formula & space group & case & method & remark & result & measured \\
\hline
TiPd$_4$ & I4/m & - & PBEsol+SOC & - & density of states within about 0.2 eV of the Fermi level 1.006 states/eV per atom & - \\
LiScIrSb & F-43m & - & MS2 & - & hole mass (harmonic mean over directions) 0.313 m_e & - \\
ordered Cd$_{0.25}$Zn$_{0.75}$Se & P-4m2 & - & MS-PBEl & - & volume 24.7 Å³/atom & - \\
ZrIrP & P-62m & - & hybrid DFT (HSE06) & - & theoretical band gap 0.00 eV & - \\
Ta$_2$Mo$_5$ & I4/mmm & - & r2SCAN-L & - & theoretical band gap 0.00 eV & - \\
strontium oxide & P6$_3$/mmc & initially P63/mmc & RPA@r2SCAN & - & formation energy -2.94 eV/atom & SrO (NaCl type, Fm-3m): formation enthalpy -592 kJ/mol, or -3.068 eV/atom (298 K) \\
Zn2SiGeSe6 & R3 & +1.5% uniaxial strain along [0001] & optB88-vdW+U & - & theoretical band gap 0.20 eV & - \\
ordered Sn$_{0.5}$Ge$_{0.25}$Si$_{0.25}$ & R3m & - & DFT (LDA) & - & elastic constant C44 31.01 GPa; Poisson's ratio (Hill average) 0.260; Vickers hardness (empirical estimate) 5.168 GPa; longitudinal speed of sound in a polycrystal 4.539 km/s; transverse speed of sound in a polycrystal 2.586 km/s; elastic Debye temperature 283.8 K & - \\
Ca$_2$LaC$_2$ & R-3m & - & HSE12 & - & theoretical band gap 0.00 eV & - \\
Ti$_2$Ru$_3$Sn & P-3m1 & - & PET-OMat-S (machine-learned potential) & - & shear modulus (Hill average) 104.2 GPa; Young's modulus (Hill average) 265.7 GPa; elastic constant C11 333.0 GPa; elastic constant C12 129.8 GPa; elastic constant C13 131.5 GPa; elastic constant C33 319.1 GPa & - \\
Ag$_2$ZnPbS$_4$ & I-4 & biaxial ε$_∥$ = -0.5%, (001) plane & DFT (r2SCAN) & without LO-TO splitting & highest zone-center phonon 297 cm-1 & - \\
TaVSn$_2$ & Imm2 & - & r2SCAN+D3(BJ) & - & density of states within about 0.4 eV of the Fermi level 0.610 states/eV per atom; energy of mixing from VSn and TaSn in the P6/mmm structure 22.77 meV/atom & - \\
Rh$_2$PtNiAl$_4$ & R-3m & - & DFT (r2SCAN) & - & density of states within about 0.2 eV of the Fermi level 0.557 states/eV per atom & - \\
Na$_3$Ag$_3$Sb$_2$ & R-3m & - & r2SCAN+SOC & - & volume 25.8 Å³/atom & - \\
CdHg4Te5 & R3m & - & HISS & - & volume 34.6 Å³/atom & - \\
NaLaBi$_2$O$_6$ & R3 & - & BLYP & - & volume 16.6 Å³/atom & - \\
RbKPdCl$_4$ & Pmmm & - & AM05 & doubtful & hole mass (harmonic mean over directions) 3.415 m_e & - \\
CaPtN & P42/mmc & +4.5% biaxial strain in the (110) plane, other dimensions held & hybrid DFT (HSE06) & - & density of states within about 0.2 eV of the Fermi level 0.267 states/eV per atom; energy relative to the unstrained cell 44.18 meV/atom; mean in-plane stress, positive in tension 8.477 GPa & - \\
BePbZn2S4 & I-42m & - & GLLB-SC & - & hole mass (harmonic mean over directions) 0.571 m_e & - \\
Al$_3$P$_2$Sb & I-4m2 & biaxial ε$_∥$ = +2%, (001) plane & hybrid DFT (HSE06) & - & theoretical smallest direct gap 1.849 eV & - \\
Fr2KLaI6 & Fm-3m & - & HISS & - & theoretical band gap 4.77 eV & - \\
TiWCN & Pmn2$_1$ & - & OFR2 & - & theoretical band gap 0.00 eV & - \\
magnesium fluorosilicate & Fm-3m & - & SCAN+rVV10 & - & formation energy -3.64 eV/atom & - \\
ScHfMo$_4$ & F-43m & - & PET-OMat-S (machine-learned potential) & - & shear modulus (Hill average) 52.64 GPa; Young's modulus (Hill average) 143.7 GPa; elastic constant C11 238.4 GPa; elastic constant C12 147.6 GPa; elastic constant C44 58.12 GPa; Poisson's ratio (Hill average) 0.365 & - \\